Simulation summary

When a 2D form of orthorhombic MgSn₃O₄ (Amm2, no. 38) (1 ML) is calculated with RPBE+D3 (remark: doubtful), the electron affinity is 2.5 eV.
We ran PBEsol+D3(BJ) on the (110) surface of chalcopyrite MgSnAs2 (I-42d) (8.7 Å film) and found that its electron affinity is 4.3 eV.
We ran r2SCAN meta-GGA on the tetragonal thallium indium diselenide (101) surface (10.4 Å slab) and found that its electron affinity is 3.4 eV.
When the trigonal Ga₂NP (11-20) surface (P3m1, no. 156) (5.3 Å slab) is calculated with GGA-PBEsol, the electron affinity is 4.4 eV.
In experiments on Al2O3 (phase not stated), the electron affinity is 1.35 eV. When the (11-20) surface of rhombohedral alumina (Al₂O₃) (R3m, no. 160) (10.6 Å slab) is calculated with GGA-PBE, the electron affinity is 3.4 eV.
We ran r2SCAN meta-GGA on the (001) surface of ferruccite (NaBF4) (Cmcm) (3.5 Å film) and found that its electron affinity is 1.0 eV.
We ran GGA-PBE on the rhombohedral CsLuS₂ (11-20) surface (R-3m, no. 166) (4.0 Å slab) and found that its electron affinity is 2.1 eV.
In the lab, the (110) surface of InSb (F-43m) shows an electron affinity of 4.59 eV (single crystal, (110) face, photoelectric threshold minus gap). When the (110) surface of zinc-blende InSb (F-43m) (9.1 Å film) is calculated with RPBE, the electron affinity is 3.4 eV.
When the (11-20) surface of trigonal lanthanum lutetium oxide (LaLuO₃) (P3m1, no. 156) (3.8 Å slab) is calculated with GGA-PBE, the electron affinity is 1.6 eV.
When the (010) surface of SnGeO4 (Cmmm) (9.8 Å film) is calculated with GGA-PBE, the electron affinity is 6.5 eV.
When the orthorhombic ordered Ge₀.₅Si₀.₅O₂ (100) surface (Pmn2₁, no. 31) (4.2 Å slab) is calculated with GGA-PBEsol, the electron affinity is 6.9 eV.
When a 2D form of monoclinic ordered Sb₂Se₀.₅S₂.₅ (Cm, no. 8) (2-layer stack) is calculated with PBE+D3 (remark: doubtful), the electron affinity is 5.1 eV.
When the (001) surface of scheelite-type BaWO4 (I41/a) (6.5 Å film) is calculated with optB88-vdW, the electron affinity is 2.2 eV.
We ran r²SCAN+D3(BJ) on a 2D form of rhombohedral ordered InSe₀.₅S₀.₅ (R3m, no. 160) (3-layer stack) (remark: doubtful) and found that its electron affinity is 4.5 eV.
When the (001) surface of monoclinic gallium niobate (GaNbO₄) (C2/m, no. 12) (12.6 Å slab) is calculated with HSE06@PBE, the electron affinity is 2.7 eV.
When a 2D form of orthorhombic antimony trisulfide (Sb₂S₃) (Pnma, no. 62) (2-layer stack) is calculated with HSE06@PBE, the electron affinity is 3.9 eV.
When a 2D form of rhombohedral GaAsP₂Se₆ (R3, no. 146) (1 ML) is calculated with r²SCAN+rVV10, the electron affinity is 4.3 eV.
When the orthorhombic Cd₂ZnS₂Se (100) surface (Imm2, no. 44) (8.1 Å slab) is calculated with HSE06@PBE, the electron affinity is 3.9 eV.
When the (11-20) surface of trigonal magnesium silicon nitride (MgSiN₂) (P3m1, no. 156) (6.2 Å slab) is calculated with GGA-PBEsol, the electron affinity is 3.1 eV.
We ran GGA-PBEsol on the hexagonal HCdOCl (11-20) surface (P6₃mc, no. 186) (3.7 Å slab) and found that its electron affinity is 4.1 eV.
When a 2D form of ordered W₀.₅Mo₀.₅Se₂ is calculated with rVV10, the electron affinity is 3.8 eV.
We ran LAK on the rhombohedral ordered AlAs₀.₅Sb₀.₅ (11-20) surface (R3m, no. 160) (4.2 Å slab) and found that its electron affinity is 3.5 eV.
When the orthorhombic Ti₂N₂O (010) surface (Cmc2₁, no. 36) (12.0 Å slab) is calculated with GGA-PBEsol, the electron affinity is 2.6 eV.
When a sheet of HfSnN2Cl2 is calculated with HSE06 hybrid DFT, the electron affinity is 5.1 eV.